formula	case	theory	remark	result
amorphous HfO2 film surface with an areal OH density of 6.7/nm²	reaction O-H* + HfCl4 → O-HfCl3* + HCl at a full inhibitor layer of 1,3-dimethylimidazol-2-ylidene (bound by IMe + H* → C5H9N2*; 0.8 per nm²), 1.19 nm² cell, gas at 10 Pa	transition-state theory on HSE06-D3(BJ)//r2SCAN+rVV10	not checked against measurements; from a constrained structure, not a true saddle; one patch of a glass that a learned potential made; the products lie above the transition state; with estimated vibrations	log10 of the net rate per site in s⁻¹, ignoring competing reactions (150 °C) -5.8; log10 of the net rate per site in s⁻¹, ignoring competing reactions (250 °C) -1.6; log10 of the net rate per site in s⁻¹, ignoring competing reactions (350 °C) 1.1
clean W(110) surface	reaction Al(iBu)3 → Al(iBu)2* + iBu* (Al(iBu)3 = triisobutylaluminium) at a full inhibitor layer of (dimethylamino)trimethylsilane (bound by SiMe3(NMe2) → SiC5H14N* + ½ H2; 2.0 per nm²), 1.48 nm² cell	rev-vdW-DF2//r2SCAN+rVV10	not checked against measurements; from a constrained structure, not a true saddle; the inhibitors move aside, over an unknown barrier	transition-state energy (relative to the separated reactants) 1.02 eV; activation barrier (from the adsorbed state) 1.75 eV; shift of the transition-state energy by the inhibitor (inhibited less uninhibited surface, each at its best site) 3.61 eV
clean Cu(111) surface	bis(2,4-dimethylpentadienyl)ruthenium adsorbed, 1.48 nm² cell	r2SCAN+rVV10	-	shortest distance from the molecule's H to the surface's Cu 2.11 Å; net Bader charge of the adsorbed molecule 0.05 e
clean Ru(0001) surface	reaction HfCp2Me2 → C12H15Hf* + H* (by C-H scission; HfCp2Me2 = bis(cyclopentadienyl)dimethylhafnium) at a full inhibitor layer of 3-hexyne (bound by hexyne → C6H9* + ½ H2; 3.2 per nm²), 1.57 nm² cell, gas at 10 Pa	transition-state theory on r2SCAN+rVV10	not checked against measurements; the inhibitors move aside, over an unknown barrier; with estimated vibrations	Arrhenius activation energy of the reaction from the adsorbed state (250 °C) 2.48 eV; log10 of the prefactor of the reaction from the adsorbed state in s⁻¹ (250 °C) 10.6; log10 of the rate constant of the reaction from the adsorbed state in s⁻¹ (250 °C) -13.4; log10 of the reverse rate constant in s⁻¹ (250 °C) 3.0; log10 of the reaction probability per collision (250 °C) -25.7
clean NiSi(010) (Pnma setting, b the shortest axis)	reaction Ru(tmm)(CO)3 → Ru(tmm)(CO)2* + CO* (Ru(tmm)(CO)3 = tricarbonyl(trimethylenemethane)ruthenium) at a full inhibitor layer of butanethiol (bound by BuSH → C4H9S* + H*; 4.4 per nm²), 1.13 nm² cell, gas at 10 Pa	transition-state theory on r2SCAN+rVV10	not checked against measurements; the slab has a lower form; with estimated vibrations	log10 of the prefactor of the reaction from the adsorbed state in s⁻¹ (250 °C) 10.9; log10 of the rate constant of the reaction from the adsorbed state in s⁻¹ (250 °C) -10.3
amorphous SiO2 film surface with an areal OH density of 4.1/nm²	reaction Mo(CO)6 → Mo(CO)5* + CO at a full inhibitor layer of octylphosphonic acid (bound by OctPO3H2 + OH* → PC8H18O3* + H2O; 4.1 per nm²), 1.45 nm² cell	r2SCAN+rVV10	not checked against measurements; from a constrained structure, not a true saddle; one patch of a glass that a learned potential made; the slab has a lower form	transition-state energy (relative to the separated reactants) 5.51 eV; activation barrier (from the adsorbed state) 6.01 eV; shift of the transition-state energy by the inhibitor (inhibited less uninhibited surface, each at its best site) 5.13 eV
amorphous Al2O3 with 7.2 OH per nm²	H2 adsorbed on a full inhibitor layer of butyl(dimethylamino)dimethylsilane (bound by SiMe2(nBu)(NMe2) + H* → SiC6H15* + C2H7N; 2.7 per nm²), 1.11 nm² cell, gas at 10 Pa	transition-state theory on r2SCAN+rVV10	this method missed its lab check on layers' densities and losses; one patch of a glass that a learned potential made; the slab has a lower form	log10 of the equilibrium fractional coverage by the intact molecule, ignoring reactions (250 °C) -9.1
clean (111) face of CoSi2 exposing a Si-Co-Si triple layer	reaction [C4H9S]* + MoCl5 → Cl* + [C4H9S]MoCl4 at a full inhibitor layer of butanethiol (bound by BuSH → C4H9S* + H*; 3.6 per nm²), 1.10 nm² cell, gas at 10 Pa	transition-state theory on rev-vdW-DF2//r2SCAN+rVV10	not checked against measurements; each molecule is taken to wait as the bound ion; with estimated vibrations	log10 of the reaction probability per collision (400 °C) -9.7
Cu2O(100) with 5.6 bridging OH per nm² (a model of copper's native oxide), carrying the product of O-H* + Ru(acac)2(CO)2 → O-Ru(acac)(CO)2* + Hacac	reaction Ru(acac)(CO)2* + H2 → RuH(CO)2* + Hacac, 1.43 nm² cell, gas at 10 Pa	transition-state theory on r2SCAN+rVV10	not checked against measurements; a lower path may exist; the precursor's own reaction is doubtful; the reference surface relaxed to a lower form; the surface rearranged as it relaxed	Arrhenius activation energy of the reaction from the adsorbed state (250 °C) 1.25 eV; log10 of the prefactor of the reaction from the adsorbed state in s⁻¹ (250 °C) 12.6; log10 of the rate constant of the reaction from the adsorbed state in s⁻¹ (250 °C) 0.5; log10 of the reverse rate constant in s⁻¹ (250 °C) -1.0; log10 of the reaction probability per collision (250 °C) -11.8
bare Mo(110)	dimethylbis(methylcyclopentadienyl)hafnium adsorbed, 1.12 nm² cell	transition-state theory on rev-vdW-DF2//r2SCAN+rVV10	this method missed its lab check on desorption; the adsorbed molecule has a nearly broken bond	Arrhenius activation energy of molecular desorption (250 °C) 2.30 eV; log10 of the rate constant of molecular desorption in s⁻¹ (150 °C) -7.4; log10 of the rate constant of molecular desorption in s⁻¹ (250 °C) -2.1; log10 of the rate constant of molecular desorption in s⁻¹ (350 °C) 1.4; log10 of the rate constant of molecular desorption in s⁻¹ (450 °C) 3.9
amorphous TiO2 at an OH density of 4.1 nm⁻², with the O-Ru(C5H5)(CO)2* product of RuCpEt(CO)2 + O-H* → O-Ru(C5H5)(CO)2* + C2H6	reaction Ru(C5H5)(CO)2* + H2 → RuH(C5H5)(CO)2* + H* (with that H on an atom that held the fragment), 1.46 nm² cell	r2SCAN+rVV10	not checked against measurements; one patch of a glass that a learned potential made	activation barrier (from the adsorbed state) 1.31 eV; transition-state energy (relative to the separated reactants) 1.22 eV
bare cubic TaN(100), distorted	reaction SiMe2(NMe2)2 → C6H17N2Si* + H* (by C-H scission, with the H going to the surface's N; SiMe2(NMe2)2 = bis(dimethylamino)dimethylsilane), 1.54 nm² cell, gas at 10 Pa	transition-state theory on r2SCAN+rVV10	this method missed its lab check on sticking probabilities; a structure isn't fully relaxed; the ideal slab's distortion is peculiar to this cell; the product can fall back, so it assumes a further step that takes 1 s; with estimated vibrations	log10 of the net rate per site in s⁻¹, ignoring competing reactions (150 °C) -1.9; log10 of the net rate per site in s⁻¹, ignoring competing reactions (250 °C) -1.3; log10 of the net rate per site in s⁻¹, ignoring competing reactions (350 °C) -0.9; log10 of the net rate per site in s⁻¹, ignoring competing reactions (450 °C) -1.6
dimerized Si(100)-(2×1) surface saturated with one Cl atom per dimer atom	reaction MoOCl4 → MoOCl4 (which only trades Cl with the surface, and is left with no bond to it), 1.18 nm² cell	r2SCAN+rVV10	this method missed its lab check on barriers; the saddle covers only part of the step	activation barrier (from the adsorbed state) 1.02 eV; transition-state energy (relative to the separated reactants) 0.56 eV
bare TiN(100) surface	reaction [CH3O3S]* + MoCl5 → Cl* + [CH3O3S]MoCl4* at a full inhibitor layer of methanesulfonic acid (bound by MeSO3H → CH3SO3* + ½ H2; 5.6 per nm²), 1.78 nm² cell	r2SCAN+rVV10	not checked against measurements; from a constrained structure, not a true saddle; the adsorbed precursor is ionized, so this holds only at about one per cell	activation barrier (from the adsorbed state) 4.41 eV
wurtzite-structure (B4) CoO(0001) with 5.7 bridging OH per nm², standing in for the native oxide of cobalt	reaction [C6H5N]H* + MoO2Cl2 → [C6H5N]MoOCl2(OH)* at a full inhibitor layer of aniline (bound by aniline + OH* → C6H6N* + H2O; 3.6 per nm²), 1.40 nm² cell, gas at 10 Pa	transition-state theory on r2SCAN+rVV10	not checked against measurements; an unconfirmed saddle; its electronic state is in doubt; other bonds change too; the product can fall back, so it assumes a further step that takes 1 s; with estimated vibrations	log10 of the net rate per site in s⁻¹, ignoring competing reactions (250 °C) -5.8; log10 of the net rate per site in s⁻¹, ignoring competing reactions (400 °C) -3.8; log10 of the net rate per site in s⁻¹, ignoring competing reactions (550 °C) -4.9